We ran PBE+U on Eu<sub>2</sub>Y<sub>6</sub>Ir<sub>5</sub>C<sub>12</sub> in #12 and found that its E<sub>form</sub> is -0.3 eV/atom.